| Compound | Space group | Theory | Free-carrier plasma frequency [eV] | rms electron group velocity at E<sub>F</sub> [×10⁵ m/s] | Product of electrical resistivity ρ and carrier mean free path λ [×10⁻¹⁶ Ω m²] | ω<sub>p</sub>,min [eV] | Drude plasma energy (maximum over directions) [eV] | Product of bulk resistivity and mean free path (ρ<sub>0λ</sub>) along the optimal axis [×10⁻¹⁶ Ω m²] |
|---|---|---|---|---|---|---|---|---|
| CaAuBi | P63mc | r2SCAN+rVV10 | 1.35 | 6.08 | 176 | 0.96 | 1.51 | 148 |
| monoclinic Pt<sub>6</sub>Bi<sub>2</sub>As (platinum bismuth arsenide) | C2/m, monoclinic | r²SCAN | 3.59 | 3.72 | 15.6 | 3.02 | 4.05 | 12.2 |
| tetragonal MnPt<sub>7</sub>Sb<sub>2</sub> (manganese platinum antimonide) | I4/mmm, tetragonal | r²SCAN | 4.17 | 5.07 | 15.9 | 3.95 | 4.28 | 15.4 |
| Ti4Fe3Co2 | P-3m1 | r²SCAN | 3.42 | 3.82 | 16.8 | 3.12 | 3.57 | 15.7 |